free-standing ZrO2 slab (parent phase: tetragonal P42/nmc, orientation: (110), cation layers: 6), indexed on a 3.6 × 3.6 × 5.2 Å cell, with 1 HF taken up on each face per 26 Å² cell by r2SCAN+rVV10 (remark: not checked against measurements; it may have no barrier to the lower form; only metastable) -> diagonal component of the surface stress tensor along the 5.08 Å cell edge (tension positive) 1.43 N/m, in-plane surface stress normal to the 5.08 Å lattice vector (positive = tensile) 3.48 N/m, absolute in-plane shear surface stress parallel to the 5.08 Å cell edge 0.02 N/m
orthorhombic gallium (space group Cmcm), r2SCAN structure, axes a < c < b by r²SCAN (remark: the lattice has imaginary phonons at 295 K in one or more functionals) -> ballistic-limit conductance per cross-sectional area, current crossing the (111) plane 1.08 ×10¹⁵ S/m²
O-site N dopant in amorphous InGaZnO (In/Ga/Zn = 4/1/1), Fermi level at the conduction band minimum, against ½N2 and ½O2 by HISS (remark: a learned potential made the glass; not checked against measurements, and a related check on crystals missed) -> formation energy spread (1σ) over sites at charge +1 0.41 eV, formation energy spread (1σ) over sites at charge -1 0.29 eV
TiSi2 (space group Fddd), Br migration by the interstitial mechanism, at rest Br takes a site of Si and pushes that atom out, with a the shortest axis and c the longest, in the fastest direction, along [001], under 1 bar of Br2, as if the solution stayed dilute and no compound formed by r2SCAN+rVV10 + harmonic transition-state theory on rescaled r2SCAN geometries and vibrations (remark: not checked against measurements; the small cell strains the saddle, raising its energy) -> log₁₀[Φ/(atoms m⁻¹ s⁻¹)] at 100 °C -66.8, log₁₀[Φ/(atoms m⁻¹ s⁻¹)] at 400 °C -29.3, log₁₀[Φ/(atoms m⁻¹ s⁻¹)] at 800 °C -11.9
Zn_Ir in Ir(100) (site depth 3.8 Å) by BEEF-vdW on rescaled rev-vdW-DF2 geometries (remark: the same calculation in rev-vdW-DF2 missed its lab check on pure metals; the real surface reconstructs, unlike this one) -> Zn_Ir defect formation energy with chemical potentials from solid Zn and solid Ir 0.01 eV
Ru(cyclo[CCHCHCHCHCH])(chd) adsorbed on Al-terminated RuAl(100), chd: 1,3-cyclohexadiene by rev-vdW-DF2 -> total net Bader charge summed over the adsorbate atoms -1.98 e, ΔΦ (after minus before adsorption) at one adsorbate per 1.61 nm² 0.00 eV, ω_max of the adsorbate (harmonic) 3089 1/cm
bare (0001) face of ruthenium, reaction [C4H9S]* + SiH3(NiPr2) → NiPr2* + [C4H9S]SiH3 (SiH3(NiPr2) = (diisopropylamino)silane) at a full inhibitor layer of butanethiol (bound by BuSH → C4H9S* + ½ H2; 5.7 per nm²), less one molecule per cell,, 1.57 nm² cell, gas at 10 Pa by transition-state theory on optB88-vdW//r2SCAN+rVV10 (remark: not checked against measurements; from a constrained structure, not a true saddle; the final products' energy is unknown; with estimated vibrations) -> lg(r_net / s⁻¹) per site, competing pathways excluded, T = 150 °C -37.2, lg(r_net / s⁻¹) per site, competing pathways excluded, T = 250 °C -30.3, lg(r_net / s⁻¹) per site, competing pathways excluded, T = 350 °C -25.6
amorphous InGaO_x (In/Ga = 1/1), O atom (bonded to 3 In and 1 Ga; 3.90 Å from the defect) at an O vacancy holding two H (charge 0; as two H on metals; the missing O was bonded to 1 In and 2 Ga; nearest metals Ga at 1.9 Å, Ga at 2.0 Å, In at 2.2 Å, In at 3.2 Å and Ga at 3.2 Å) by r²SCAN (remark: such values missed their lab check; a learned potential made the glass) -> electric quadrupole coupling constant C_Q of the O-17 nucleus -2.55 MHz, asymmetry parameter η of the electric field gradient tensor 0.29
RhSi (space group Pnma) by r2SCAN+SOC + Boltzmann transport (remark: the same calculation in r2SCAN missed its lab check) -> ρ_ph along the a axis at 295 K 251 uOhm cm, phonon-limited electrical resistivity along b at 295 K 25.6 uOhm cm, electrical resistivity due to phonon scattering at 295 K, current along c 68.7 uOhm cm, directionally averaged electron-phonon resistivity at 295 K 52.0 uOhm cm
gas-phase reaction HfI4 + SiCl(OSiH3)3 → HfClI3 + SiI(OSiH3)3, second reactant: a molecular model of a chloride; surface modeled: silica by PBE0-D3(BJ)//ωB97X-D3(BJ) (remark: not checked against measurements; another of the model's groups binds in the highest saddle, which may lie too low) -> ΔH‡ (298 K, singlet path, vs. separated reactants) 52.0 kJ mol⁻¹
Hf0.5Zr0.5O2:Fe (Pca2₁, 12.5% cation-site substitution, 3.12% of O sites vacant for charge balance), stress-free, one quasi-random Hf14Zr14Fe4O62 cell by r2SCAN+rVV10 -> mean net Bader charge of Fe 1.87 e, mean net Bader charge of Hf 2.72 e, mean net Bader charge of Zr 2.68 e, mean net Bader charge of O -1.34 e
short-circuited TiN(111)/Pca2_1-Hf0.5Zr0.5O2(001)/TiN(111) heterostructure with each electrode terminated by its Ti plane, 8 cation planes thick, ordered alloy, rock-salt TiN strained to fit the film, abrupt single-domain model, polarization counted from cubic fluorite, with 1 O removed for each outermost cation at its top interface, polarized toward the top interface by LDA on r2SCAN+rVV10 geometries (remark: not checked against measurements; a band edge is near the Fermi level in r2SCAN+rVV10, so carriers may spill into the film; the reference film became distorted at an interface) -> shift in the top-electrode electron injection barrier, referenced to the stoichiometric interface -0.23 eV
reaction in which H2O2 in water oxidizes the germanium–silicon bond of the SiGe model cluster Ge(SiH3)(OH)2-SiH3, 1 further explicit water, etchant at 1 mol/L, multistep oxidation by PBE0-D3(BJ)/SMD//B3LYP-D4 (remark: this method missed its lab check; the change with temperature is unreliable; ωB97M-V's barriers for Ge and SiGe are far above those from measured etch rates) -> log10 k (Eyring, per bond, k in s⁻¹, 80 °C, 1 M etchant) -3.6
amorphous H12Si108 (a-Si:H, 10 at.% H), one HCl molecule, at one cell's lowest site, centred 2.78 Å from the nearest atom of the undisturbed glass, closest contact H to Si 2.07 Å, at rest by r2SCAN+rVV10 (remark: a learned potential made the glass; for the intact gas, which may also react with the glass) -> highest harmonic vibrational wavenumber of the guest in the rigid glass 1570 1/cm, 2nd highest harmonic normal-mode frequency of the gas species with the glass network fixed 560 1/cm, 3rd highest harmonic frequency of the guest (host atoms fixed) 460 1/cm, 4th largest harmonic wavenumber of the guest species with the host immobilized 220 1/cm, 5th largest harmonic wavenumber of the guest species with the host immobilized 130 1/cm, 6th largest harmonic wavenumber of the guest species with the host immobilized 60 1/cm
pyridine adsorbed on bare NiAl(110), coverage 1.08 per nm², intact by r2SCAN+rVV10 (remark: this method missed its lab check) -> electronic adsorption energy ΔE_ads, exothermic negative -1.13 eV
MnP-structured polycrystalline NiSi metallization line with a 1 nm insulating liner, trench twice as deep as wide, 295 K, diffuse walls, grains as long as the conductor is wide by r2SCAN + a Boltzmann-Landauer line model (remark: not checked against measurements; some of the line model's inputs missed their lab checks; the grain boundaries' resistance may not be converged; the grain boundaries' resistance may depend on the cell) -> line resistance per unit length at 8 nm trench width 6600 Ω/μm, line resistance per unit length at 10 nm trench width 3090 Ω/μm, line resistance per unit length at 15 nm trench width 860 Ω/μm, line resistance per unit length at 20 nm trench width 369 Ω/μm, line resistance per unit length at 50 nm trench width 32.2 Ω/μm, line resistance per unit length at 12 nm trench width 1710 Ω/μm
hexagonal Al5W (space group P6322) by r2SCAN+SOC + Boltzmann transport (remark: the same calculation in r2SCAN missed its lab check) -> ρ_ph along the a axis at 295 K 9.57 uOhm cm, electrical resistivity due to phonon scattering at 295 K, current along c 14.7 uOhm cm, directionally averaged electron-phonon resistivity at 295 K 10.8 uOhm cm
wurtzite AlN with 4.17% B on the cation sublattice, (0001) film at +3% biaxial strain, one quasi-random Al46B2N48 cell by r²SCAN (remark: not checked against measurements) -> cell parameter a 3.179 Å, c lattice parameter 4.858 Å
the first transition state in the aqueous cleavage of the Si-O bond of Si(OSiH3)F2-OSiH3 (a cluster model of SiO2) by H2O2 (keeping its O-O bond), 3 further explicit waters, etchant at 1 mol/L, associative path; at this point: Si-O forms and H transfer by B3LYP-D4/C-PCM -> Si–O distance to the leaving group 1.625 Å, imag. freq. (abs. value) 418 1/cm, internuclear distance of the nascent Si–O bond 1.945 Å, angle between the forming bond and the leaving-group bond 90 deg
gaseous InClI2, name: chlorodiiodoindium by ωB97M-V//ωB97X-D3(BJ) (remark: not checked against measurements) -> vertical IP 9.86 eV, adiabatic ionisation energy 9.53 eV, adiabatic electron affinity (AEA) 2.44 eV
orthorhombic ScNiP (space group Pnma), r2SCAN structure, axes b < a < c by GGA-PBEsol (remark: its Fermi surface is small, so slight doping could change this greatly) -> ballistic-limit conductance per cross-sectional area, current crossing the (001) plane 0.0314 ×10¹⁵ S/m², ballistic-limit conductance per cross-sectional area, current crossing the (100) plane 0.0261 ×10¹⁵ S/m², ballistic-limit conductance per cross-sectional area, current crossing the (010) plane 0.0480 ×10¹⁵ S/m², ballistic-limit conductance per cross-sectional area, current crossing the (110) plane 0.0440 ×10¹⁵ S/m², ballistic-limit conductance per cross-sectional area, current crossing the (101) plane 0.0302 ×10¹⁵ S/m², ballistic-limit conductance per cross-sectional area, current crossing the (011) plane 0.0449 ×10¹⁵ S/m²
Al-substituted ZnO (P63mc, Zn-site dopant fraction 2.78%, dopant concentration 1.2×10²¹ cm⁻³), periodic array of neutral dopants, at the undoped r2SCAN lattice, no spin-orbit coupling by r²SCAN (remark: the same calculation in HSE06 missed its lab check) -> rigid-band blue shift of the absorption edge of the undoped host at the same electron density 1.353 eV, optical effective mass of the undoped host in the rigid-band approximation at the same electron concentration 0.470 m0, unscreened plasma frequency ħω_p (rigid-band model of the undoped host, same electron density) 1.86 eV
BCl3 on H-terminated 4H-SiC(0001), all top-layer Si dangling bonds capped by H, coverage 1.02 per nm², intact by HSE06-D3//r2SCAN+rVV10 (remark: not checked against measurements) -> electronic adsorption energy ΔE_ads, exothermic negative -0.38 eV
Cr adatom on a free-standing 1H-MoSe2 monolayer with two neighbouring V_Se2 column vacancies, top and bottom Se missing in each, at its deepest site by r2SCAN+rVV10 -> vertical distance from the sheet midplane 1.71 Å, electrons lost by Cr according to Bader charge analysis 0.84 e, Hirshfeld spin moment of Cr 3.54 μ_B, net spin moment 4 μ_B, distance of closest approach between Cr and Se atoms 2.46 Å, distance of closest approach between Cr and Mo atoms 2.60 Å
rhodium cluster (n = 6) on a bare TiN(100) substrate, lowest form found, unreacted with the surface by RPBE (remark: the same calculation in r2SCAN+rVV10 missed its lab check; a larger cell may hold a lower, longer shape) -> energy gain per atom on clustering of isolated adatoms (positive if clustering is favorable) 0.68 eV, energy required to detach a single atom from the cluster onto the bare surface as an isolated adatom 0.66 eV, energy per metal atom referenced to the bulk phase of the metal 1.08 eV, cluster binding energy per atom with respect to atoms in vacuum (> 0 if bound) 3.90 eV, ΔE of fission into supported clusters of size 4 and 2 1.48 eV, ΔE of fission into supported clusters of size 3 and 3 1.76 eV
HF-induced splitting of SiH2(GeH3)-GeH3 (SiGe model cluster) at its Si–Ge bond under aqueous conditions, 3 further explicit waters, etchant at 1 mol/L, associative path by LC-ωPBE-D3(BJ)/SMD//B3LYP-D4 (remark: this method missed its lab check; the change with temperature is unreliable; ωB97M-V's barriers for Ge and SiGe are far above those from measured etch rates) -> log10 k (Eyring, per bond, k in s⁻¹, 80 °C, 1 M etchant) -3.8
gas-phase reaction Si(CH3)3(OCH3) + Si(O)(OSiH3)2 → Si(CH3)3(OSi(OCH3)(OSiH3)2), second reactant: a molecular model of a silanone, which is an Si=O; surface modeled: silica by r2SCAN-D4//ωB97X-D3(BJ) (remark: not checked against measurements) -> 298 K reaction enthalpy -325.3 kJ mol⁻¹
F adsorbed on clean Al(111), coverage 21.8 nm⁻², removal of one surface atom as Al(g), 0.83 nm² cell by r2SCAN+rVV10 (remark: not checked against measurements; a rebuilt layer, which a real surface needn't reach; an upper bound) -> E_removal (easiest site found, any ligands from the surface) 4.91 eV
Si3N4, recoiling Si atom, β-Si3N4 structure, bonded to 4 N, 182-atom cell at 0 K, kicked about 3° off [-1010], 55° from pointing at a bonded neighbour, on a line that passes 0.9 Å from the N atom 3.2 Å ahead, one trajectory after a recoil of 74 eV by r2SCAN molecular dynamics -> PKA displacement magnitude Δr(t = 413.92 fs) 5.30 Å
orthorhombic zirconium disilicide(021) slab (space group Cmcm), outer planes as cut: Zr/Si/Si/Si at depths of 0.0/0.7/1.0/2.0 Å, axes: 3.7 × 14.8 × 3.7 Å by optB88-vdW//rev-vdW-DF2 (remark: not checked against measurements) -> E_vac − E_F 3.65 eV [experimental value: ZrSi2 (Cmcm): work function 3.95 eV]
O-deficient orthorhombic Pca2_1 ZrO2 with uncompensated vacancies on 6.25% of the O sites, stress-free, Zr32O60 cell, single domain, axis 1 the long one and 3 along the polarization as counted from fluorite by GGA-PBEsol (remark: not checked against measurements) -> elastic modulus C11 350 GPa, elastic modulus C22 340 GPa, elastic modulus C33 278 GPa, elastic modulus C23 108 GPa, elastic modulus C13 107 GPa, elastic modulus C12 149 GPa
wurtzite aluminum nitride, substitutional As on the N site by HSE (remark: a charge may not be stable; an unsure finite-size correction; the host's gap may be too narrow) -> trap level E_t − E_v (6+/3+) 0.25 eV, trap depth E_c − E_t (6+/3+) 5.35 eV